crystal  space group  case  theory  remark  result
In₈N₃As₅  Pmm2  -  r2SCAN-L  -  theoretical ε(lowest unoccupied) − ε(highest occupied) 0.000 eV
ordered In₀.₅Al₁.₅BP₃  P1  neutral vacancy on the aluminum sublattice (V(Al)) (site 2 of 3), supercell of 24 atoms  DFT-HSE06  -  theoretical ε(lowest unoccupied) − ε(highest occupied) 0.000 eV
Na2CdGeSe4  I-4  neutral Na-on-Cd antisite, 32-atom cell  DSH  -  theoretical ε(lowest unoccupied) − ε(highest occupied) 0.000 eV; total magnetic moment per cell 1 Bohr magnetons; maximum atom-resolved spin moment 0.056 Bohr magnetons
InCuFe₂Se₄  I4̄2m  neutral native indium interstitial (Inᵢ), supercell of 32 atoms  DFT-r2SCAN  doubtful: the moment doesn't fit the electron count, so bands are partly filled on this k-mesh  theoretical ε(lowest unoccupied) − ε(highest occupied) 0.000 eV
ordered PbSnSe₀.₅Te₁.₅  R3̄m  neutral vacancy on the selenium sublattice (V(Se)), supercell of 32 atoms  r2SCAN+rVV10  -  theoretical ε(lowest unoccupied) − ε(highest occupied) 0.000 eV
ordered Cd₀.₄Hg₀.₄Zn₀.₂S  I4̄m2  substitutional arsenic impurity at the sulfur site (As(S)) (next to 2 Hg and 2 Zn), with 20% arsenic  DFT-HSE06  -  theoretical ε(lowest unoccupied) − ε(highest occupied) 0.000 eV
MgCd₅Te₆  R3  substitutional vanadium impurity at the cadmium site (site 1 of 3), 1 of 10 replaced  DFT-HSE06  -  theoretical ε(lowest unoccupied) − ε(highest occupied) 1.122 eV; total magnetic moment per cell 3 Bohr magnetons; maximum atom-resolved spin moment 2.623 Bohr magnetons
SrHfO₃  R3̄c  substitutional vanadium impurity at the hafnium site, 1 of 6 replaced  DFT-HSE06  -  theoretical ε(lowest unoccupied) − ε(highest occupied) 2.641 eV; total magnetic moment per cell 1 Bohr magnetons; maximum atom-resolved spin moment 0.857 Bohr magnetons
ordered Hf₀.₅Zr₀.₅S₀.₅Se₁.₅  P2/m  substitutional phosphorus impurity at the selenium site (P(Se)) (site 2 of 3), 1 of 12 replaced  r2SCAN+D3(BJ)  -  theoretical ε(lowest unoccupied) − ε(highest occupied) 0.000 eV; theoretical widest band gap in the vicinity of the Fermi level 0.239 eV
NbAs₂  C2/m  substitutional zinc impurity at the arsenic site (Zn(As)) (8-fold site), 1 of 24 replaced  BLYP  -  theoretical ε(lowest unoccupied) − ε(highest occupied) 0.000 eV
CsHgAlF₆  P312  neutral hydrogen in an interstitial position (Hᵢ), supercell of 27 atoms  DFT (LDA)  -  theoretical ε(lowest unoccupied) − ε(highest occupied) 0.000 eV
AgNCO  R3̄  substitutional iron impurity at the silver site (Fe(Ag)), 1 of 6 replaced  DFT (LDA)  -  theoretical ε(lowest unoccupied) − ε(highest occupied) 0.222 eV
BaUO₄  Pbcm  neutral vacancy on the oxygen sublattice (V(O)) (site 2 of 3), supercell of 24 atoms  DFT-HSE06  -  theoretical ε(lowest unoccupied) − ε(highest occupied) 1.540 eV; total magnetic moment per cell 2 Bohr magnetons; maximum atom-resolved spin moment 0.922 Bohr magnetons
rock salt CdS  Fm3̄m  substitutional scandium impurity at the cadmium site (Sc(Cd)), 1 of 16 replaced  PBEsol+SOC  -  theoretical ε(lowest unoccupied) − ε(highest occupied) 0.000 eV
Rb2H2SeO2Cl4  Cmc21  neutral Li interstitial, 44-atom cell  DFT-HSE06  -  theoretical ε(lowest unoccupied) − ε(highest occupied) 2.129 eV; total magnetic moment per cell 1 Bohr magnetons; maximum atom-resolved spin moment 0.212 Bohr magnetons
SnCl2  C2/m  neutral Sn vacancy (6-fold site), 27-atom cell  DFT-HSE06  -  theoretical ε(lowest unoccupied) − ε(highest occupied) 2.018 eV